{"formula": "Fe3B4", "sg": "Immm, orthorhombic", "xc": "DFT (r2SCAN)", "remark": "another defect is cheaper", "lowest formation energy of an AB + BA antisite defect pair [eV]": 4.23}